First-principles data

We ran rev-vdW-DF2 on the reaction Mo(N(CH3)2)(NH3)* → Mo(N(CH3)2)* + NH3* on Mo/N-terminated β-Mo2N(001) (remark: this method missed its lab check) and found that its activation energy from the adsorbed reactant is 0.68 eV.
When a vacancy of O next to a vacancy of O in HfSiO4 in I41/amd (charge +1, spin 1/2, about C2v symmetry, nucleus: Si with 2 O at 1.66 Å, with the most spin) is calculated with r2SCAN on HSE06 geometries, the net unpaired spin inside the atomic Voronoi polyhedron is 0.399 electrons.
We ran scalar-relativistic LDA on an isolated neutral Hf–Au atom pair (lowest-lying state found, classical elastic scattering, repulsive part of the interaction, vs. relative kinetic energy) (remark: not checked against measurements) and found that its σMT(E = 100 eV) is 5.33 Å², its σMT(E = 300 eV) is 3.59 Å², its σMT(E = 1000 eV) is 2.18 Å² and its σMT(E = 3000 eV) is 1.29 Å².
We ran rev-vdW-DF2//r2SCAN+rVV10 on WCl5 on Si(100)-(2×1) where every dimer carries one OH on one atom and one H on the other, the OH always on the same side of the row (non-dissociative adsorption, θ = 0.85 nm⁻²) (remark: not checked against measurements) and found that its adsorption energy (negative if bound) is -1.37 eV.